formula & symmetry & system & experiment & theory & remark & result \\
\hline
MnAlGe (manganese aluminum germanide) & - & slab cut parallel to the (100) plane, approximately 8 Å thick, with Fe on the outermost Mn sites & - & r²SCAN & - & work function φ 4.62 eV \\
Ag2GeS3 & Cmc21 & (100) surface, 17.5 Å film & - & GGA-PBEsol & - & ionization energy 5.58 eV \\
ZrSSe & P3m1, #156 & ultrathin sheet, N = 2 layers & ZrSSe (P-3m1): band gap 1.46 eV (single crystal, n-type, approximate) & HSE06@PBE & - & calculated bandgap energy 1.40 eV \\
Na$_{2}$Li$_{4}$CdCl$_{8}$ & I4/mmm, #139 & - & - & r²SCAN & doubtful: it includes the strain energy of another functional's geometry & E$_{form}$ -1.91 eV/atom \\
HfZr$_{3}$O$_{8}$ & Amm2, #38 & neutral Zr vacancy (V$_{Zr}$) (site 2 of 2), 24-atom supercell, referenced to the pure elements & - & DFT-LDA & doubtful: it includes the strain energy of another functional's geometry & energy of formation 17.45 eV \\
Ti$_{3}$Hf$_{2}$C$_{2}$N$_{3}$ & Cm, #8 & - & - & GGA-PBEsol & - & E$_{form}$ -1.58 eV/atom \\
AgAlSSe(010) slab & Cc, #9 & t$_{film}$ = 8.3 Å & - & GGA-PBE & - & ⟨d$_{NN}$⟩ 2.369 Å; z$_{max}$ − z$_{min}$ of the slab's atomic positions 7.413 Å; shortest interatomic distance d$_{min}$ 2.258 Å \\
PbCl2-type barium chloride & - & neutral Cl vacancy (V$_{Cl}$) (12-fold site), cell size N$_{atoms}$ = 24 & - & HSE06@PBE & - & calculated max. energy gap near E$_{F}$ 4.784 eV; calculated occupied-unoccupied gap 1.022 eV; total magnetization of the cell 1 μB; highest spin magnetic moment among all atomic sites 0.022 μB \\
ReMo$_3$S$_7$Te & No. 156 & neutral missing sulfur atom (VS) (site 5 of 7), 36-atom cell & - & r²SCAN & - & DOS within ~0.4 eV of E$_{F}$ 0.242 states/eV per atom \\
Mg$_{3}$Zn$_{3}$S$_{5}$Se & P3m1, #156 & - & - & GGA-PBE & - & calculated max. energy gap near E$_{F}$ 1.734 eV; calculated occupied-unoccupied gap 1.734 eV \\
NbWMo$_{2}$S$_{8}$ & Pm, #6 & ultrathin sheet, N = 2 layers & - & r²SCAN & - & calculated bandgap energy 0.00 eV \\
CuAl$_{3}$(11$\bar{2}$0) slab & R$\bar{3}$m, #166 & t$_{film}$ = 4.3 Å & - & GGA-PBEsol & - & work function φ 4.25 eV \\
Zr$_{2}$N & P4$_{2}$/mnm, #136 & O incorporated on the N sublattice (O$_{N}$), sublattice concentration 1/8 & - & GGA-PBEsol & - & length of lattice vector a 5.369 Å; cell length c 3.272 Å; ⟨d⟩ from the doped site to its 6 NNs 2.268 Å; volume change per atom -0.150 % \\
InGaAl₄P₆ & P3m1 & - & - & PET-OMat-S+D3(BJ) (machine-learned potential) & - & V/N 21.0 A^3/atom \\
PtSeTe & P3m1, #156 & Bi incorporated on the Se sublattice (Bi$_{Se}$), sublattice concentration 1/9 & - & MS2 & doubtful: it includes the strain energy of another functional's geometry & energy of substitution 0.20 eV \\
SnSi$_{2}$(110) slab & Imma, #74 & slab thickness 3.9 Å, H-passivated & - & PET-OMAD-S (machine-learned potential) & - & excess energy per unit surface area vs. the bulk and free H$_{2}$ molecules 0.221 J/m² \\
Ti2CoPtSi2 & P21/m & (010) surface, 3.7 Å film & - & GGA-PBEsol & - & surface formation energy 2.43 J/m² \\
Ti$_{4}$C$_{3}$N & Pm$\bar{3}$m, #221 & neutral interstitial O atom (O$_{i}$), 32-atom supercell, referenced to the pure elements & - & GGA-PBEsol & - & energy of formation 2.05 eV \\
HfZr$_{5}$Au$_{2}$Ag & Fmm2, #42 & - & - & SevenNet-0 (machine-learned potential) & - & E$_{form}$ -0.32 eV/atom \\
HfO2 & - & (100) film, about 9 Å thick, with Zr for the outermost Hf & - & DFT-LDA & - & ionization energy 5.48 eV \\
Co2Ni2Cu & Immm & (001) surface, 6.2 Å film & - & MACE-MPA-0 (machine-learned potential) & - & surface formation energy 2.71 J/m² \\
TaWSSe$_{3}$ & P3m1, #156 & vanadium incorporated on the Ta sublattice, sublattice concentration 1/4 & - & PBE+D3(BJ) & - & DOS within ~0.4 eV of E$_{F}$ 0.325 states/eV per atom; spin polarisation in the vicinity of the Fermi level -2.72 %; total magnetization of the cell 1.93 μB; highest spin magnetic moment among all atomic sites 1.034 μB \\
TiSn$_{2}$S$_{4}$Se$_{2}$ & Cm, #8 & ultrathin sheet, N = 2 layers & - & rVV10 & doubtful & ionization energy 6.10 eV \\
HfNbAlC & P$\bar{3}$m1, #164 & N incorporated on the C sublattice (N$_{C}$) (next to 6 Nb), sublattice concentration 1/8 & - & r²SCAN & doubtful: it includes the strain energy of another functional's geometry & energy of substitution -0.80 eV \\